## hexagonal N2NbSc(11-20) surface (P63/mmc, #194), 6.1 Å film
mBEEF results
calculated band gap: 0.0 eV

## NbIr (Pmma), Zr substituting for Nb (site 1 of 2), 1 in 12
HSEsol results
density of states within about 0.4 eV of the Fermi level: 0.673 states/eV per atom

## orthorhombic O2Pb (Pnma, #62)
HSE results
remark: doubtful
calculated smallest direct gap: 0.656 eV

## monoclinic CoO6ReSr2(010) surface (P21/c, #14), 8.3 Å film
GGA-PBEsol results
remark: not the ground state; doubtful
largest spin moment on one atom: 2.126 μB

## chalcopyrite As2SnZn
revPBE0 results
calculated widest gap near the Fermi level: 1.334 eV
calculated gap between filled and empty levels: 1.334 eV
experiment: band gap = 0.73 eV (chalcopyrite, 300 K)

## cubic HfIrMoZr (F-43m, #216)
r²SCAN results
lattice constant a: 6.563 Å
density: 13.11 g/cm³
mean distance to the nearest neighbour: 2.842 Å
mean distance from Mo to its 8 nearest neighbours: 2.842 Å

## tetragonal CaIrPtSi2 (P4/nmm, #129)
GGA-PBEsol results
remark: without LO-TO splitting
top optical phonon: 431 cm-1

## monoclinic MoS10Ta2W2 (Cm, #8)
r2SCAN+D3(BJ) results
density of states within about 0.4 eV of the Fermi level: 0.214 states/eV per atom